{"compound": "PdAuF4", "space_group": "C2/c", "system": "(001) surface, ending in Au over F", "method": "r2SCAN", "work function [eV]": 6.53}
{"compound": "Y₄Fe₃B₆(001)", "space_group": "C2/m", "system": "terminated by a half-occupied layer of Fe over 2 Y", "method": "r2SCAN", "work function [eV]": 3.54}
{"compound": "palladium silicide(111)", "space_group": "P4/nmm", "system": "terminated by Si over Pd", "method": "r2SCAN", "work function [eV]": 5.02, "expt.": "Pd2Si (P-62m): work function = 5.1 eV"}
{"compound": "ZnSnBi2", "space_group": "I-42d", "system": "(110) surface, ending in Bi over ZnSn", "method": "r²SCAN+rVV10", "work function [eV]": 4.35}
{"compound": "CrPd5As", "space_group": "P4/mmm", "system": "(100) surface, ending in Pd3As over CrPd2", "method": "r2SCAN", "work function [eV]": 4.82}
{"compound": "PuRh₂Si₂(001)", "space_group": "I4/mmm", "system": "terminated by Pu over Si", "method": "r2SCAN", "work function [eV]": 2.66}
{"compound": "Cr₂GeS₄(111)", "space_group": "Fd3̄m", "system": "terminated by a half-occupied layer of Cr over Ge", "method": "r2SCAN", "work function [eV]": 4.57}
{"compound": "rocksalt neptunium monophosphide(110)", "system": "terminated by NpP over NpP", "method": "r2SCAN", "work function [eV]": 3.02}
{"compound": "Ba₃Sn₂(105)", "space_group": "P4₃2₁2", "system": "terminated by BaSn over Ba₂Sn", "method": "r2SCAN", "work function [eV]": 2.77}
{"compound": "Th₂Tl(211)", "space_group": "I4/mcm", "system": "terminated by Tl over Th", "method": "r2SCAN", "work function [eV]": 3.55}
{"compound": "Zr3Pt4", "space_group": "R-3", "system": "(10-11) surface, ending in Pt over Zr, Zr, Pt and Pt", "method": "r2SCAN", "work function [eV]": 3.75}
{"compound": "zinc germanium arsenide(0001)", "space_group": "R3m", "system": "terminated by Zn over As", "method": "r2SCAN", "work function [eV]": 3.37}